formula; space group; system; theory; remark; result; measured
amorphous SiO2 surface bearing 4.1 OH groups per nm²; -; reaction O-H* + SiPh(OMe)3 → O-SiPh(OMe)2* + MeOH (first ligand exchange), surface supercell of 1.45 nm²; r2SCAN+rVV10; one patch of a glass that a learned potential made; "net charge of the reacting H atom from Bader analysis of the transition state 0.66 e; net charge of the reacting Si atom from Bader analysis of the transition state 3.21 e"; -
Nb; Im-3m; Co_Nb; r2SCAN + defect scattering theory; it's magnetic in only some functionals; Δρ0/c in the dilute limit 2.88 μΩ cm per at.%; -
the aqueous equilibrium [Ga(H2O)6]³⁺ + C2H3N3 ⇌ [Ga(C2H3N3)(H2O)5]³⁺ + H2O; -; ligand, in any protonation state: 1,2,4-triazole; LC-ωPBE-D3(BJ)/SMD//B3LYP-D4 with no outer waters; "the same calculation in ωB97M-V/SMD missed its lab check; the method's mean absolute error on like measurements is 8.8 log units"; decadic logarithm of the complexation constant at 25 °C 3.5; -
HfCl4 adsorbed on Si(100)-(2×1), with one F on each dimer atom; -; coverage 0.85 per nm², reacted: split into HfFCl3 (with F from the surface, on F) and Cl (on Si), 1 Hf-Cl bond opened; HSE06-D3//r2SCAN+rVV10; "not checked against measurements; other products may be lower"; reactive chemisorption energy, gas-phase reference (negative = exothermic) -0.87 eV; -
isolated Ne⁰–La⁰ atom pair; -; lowest-energy electronic state found; scalar-relativistic r2SCAN; -; "E(next) − E(lowest) for the electron configurations found at R = 0.2 Å 0.18 eV; E(next) − E(lowest) for the electron configurations found at R = 0.25 Å 0.36 eV; E(next) − E(lowest) for the electron configurations found at R = 0.3 Å 0.32 eV; E(next) − E(lowest) for the electron configurations found at R = 0.35 Å 0.14 eV; E(next) − E(lowest) for the electron configurations found at R = 0.4 Å 0.04 eV; E(next) − E(lowest) for the electron configurations found at R = 0.45 Å 0.21 eV"; -
bare Ru(0001); -; "(1,3-cyclohexadiene)(p-cymene)ruthenium adsorbed on a full inhibitor layer of acetylacetone (enol) (bound by Hacac → C5H7O2* + ½ H2; 2.5 per nm²), 1.57 nm² cell"; optB88-vdW//r2SCAN+rVV10; not checked against measurements; molecular E_ads, negative for exothermic adsorption -1.23 eV; -
bixbyite In2O3(111) hydroxylated to 3.4 bridging OH groups per nm²; -; band of the antisymmetric Mo-O stretch of O bonded to In and Mo (2 modes per cell) at the reacting site after the step O-H* + MoO2Cl2 → O-MoO2Cl* + HCl, simulation cell of 1.8 nm²; PBEsol; "not checked against measurements; noisy force constants; the product may have lower forms"; IR intensity per cell with the field normal to the surface 4.4 km/mol; -
stack of HfO2 (monoclinic, (010) orientation) between TiN(001) electrodes with its oxygen content raised by 7.5 atoms/nm²; -; "Ti atom (bonded to 3 O at 1.99 to 2.10 Å and 3 N at 2.10 to 2.21 Å; 4.0 Å from the defect's centre; 0.4 Å outside the electrode's outer plane) at Al on N's site (in the electrode's outer plane) in a stack"; r²SCAN; "one small model of the interface; includes a wider rearrangement of the stack; atoms move off their sites"; topological (Bader) charge of Ti in the ground state 2.13 e; -
O replacing N at the 180° (10-10) DW in wurtzite-phase AlN; -; zigzag IDB*, -2% biaxial strain perpendicular to c, q = +1, 92 Å² of wall per defect, moving wall constrained to stay flat; HSE06 on r2SCAN+rVV10 geometries; not checked against measurements; domain-wall propagation barrier in the absence of the defect, at equal wall area 3.769 eV; -
bare W(110) surface; -; "MoCl5 adsorbed on a full inhibitor layer of dichlorodimethylsilane (bound by SiMe2Cl2 → SiC2H6* + 2 Cl*; 2.0 per nm²), supercell area of 1.48 nm²"; transition-state theory on r2SCAN+rVV10; "not checked against measurements; the inhibitors move aside, over an unknown barrier; with estimated vibrations"; "Arrhenius activation energy of molecular desorption at 400 °C 2.71 eV; base-10 logarithm of the Arrhenius A factor for non-dissociative desorption in s⁻¹ at 400 °C 18.7; log10 of the rate constant for non-dissociative desorption in s⁻¹ at 250 °C -7.4; log10 of the rate constant for non-dissociative desorption in s⁻¹ at 400 °C -1.6; log10 of the rate constant for non-dissociative desorption in s⁻¹ at 550 °C 2.1"; -
reaction 1/2 [RhCl(PF3)2]2(g) + 1/4 CH3OH(g) → Rh(s) + 2 PF3(g) + 1/4 CO(g) + HCl(g); -; -; rev-vdW-DF2; this method missed its lab check, putting depositions too far uphill; "reaction energy (electronic) 1.45 eV; Gibbs free energy change at 200 °C for gaseous reactants and products each at 1 bar -0.64 eV; Gibbs free energy change at 300 °C for gaseous reactants and products each at 1 bar -1.02 eV; Gibbs free energy change at 400 °C for gaseous reactants and products each at 1 bar -1.39 eV"; -
Σ75 (7-51)[11-2] symmetric tilt grain boundary in fcc Au; -; -; r²SCAN; "not checked against measurements; a lower structure may exist; may depend on the cell's size; the boundary is a wide layer"; work of separation relative to the crystal's relaxed free surfaces 1.84 J/m²; -
gaseous SeO; -; name: selenium monoxide; B2GP-PLYP-D3(BJ)//ωB97X-D3(BJ); -; adiabatic electron affinity (AEA) 1.31 eV; -
unsupported 6-cation-layer HfO2 (-111) slab cleaved from the monoclinic P21/c phase; -; clean surfaces, 2 Dy substituting for Hf and 1 O vacancy per 44 Å² cell, dopants in the surface cation layer; r2SCAN on r2SCAN+rVV10 geometries; the same calculation in r2SCAN+rVV10 missed its lab check; segregation energy from the film's middle (negative if favorable) -1.174 eV per Dy; -
β-Si3N4(0001) with 6.0 F and 6.0 NH per nm², after adsorbing 4.0 HF per nm²; -; 1.50 nm² cell; HSE06//r2SCAN+rVV10; a rebuilt layer, which a real surface needn't reach; surface-modification-induced change in vacuum level relative to the electrostatic potential at the slab center 0.20 eV; -
Nb5Si3; I4/mcm; -; rev-vdW-DF2; -; ΔEf -0.65 eV atom⁻¹; formation enthalpy = -0.6288 eV/atom (298 K)